First-principles data

1. GaAs [F-43m, no. 216], Ga-site Fe at the 90° As-core Shockley partial, Burgers vector 1/6⟨112⟩, line along ⟨110⟩, glide plane (111), core structure: glide set, with the double-period reconstruction, one defect per 16.0 Å of line: HSE06 on r2SCAN geometries (remark: the same calculation in r2SCAN missed its lab check in Si; includes the potential of a charged line, which depends on the cell) segregation energy to the dislocation for charge state -1, sign chosen so that positive means attraction 0.76 eV
2. SiC [F-43m, no. 216], antisite defect Si_C in the Si-type core of the 90° Lomer dislocation, Burgers vector 1/2⟨110⟩, line along ⟨110⟩, glide plane (001), core structure: 5/7 ring, one defect per 12.3 Å of line: HSE06 on r2SCAN geometries (remark: the same calculation in r2SCAN missed its lab check in Si; the crystal between the cell's cores is strongly sheared) segregation energy to the dislocation for charge state 0, sign chosen so that positive means attraction 4.36 eV, segregation energy to the dislocation for charge state +1, sign chosen so that positive means attraction 4.73 eV
3. Cu [Fm-3m, no. 225], Ga solute substituting for Cu at the edge dislocation with Burgers vector 1/2⟨110⟩, 1/2⟨110⟩(111) slip system, dislocation line along ⟨112⟩, one defect every 8.7 Å along the dislocation: RPBE on PBEsol geometries (remark: the same calculation in r2SCAN missed its lab check) Eb to the dislocation, positive if attractive 0.11 eV
4. AlN [P6_3mc, no. 186], N monovacancy at a mixed-type threading dislocation (b = a + c), 1/3⟨11-23⟩(1-100) slip system, dislocation line along [0001], lowest-energy core configuration found, 1 defect per 10.0 Å of dislocation length: dielectric-dependent r2SCAN hybrid on r2SCAN geometries (remark: the same calculation in r2SCAN missed its lab check in Si; may not be converged with the cell's size) segregation energy to the dislocation for charge state +1, sign chosen so that positive means attraction 2.73 eV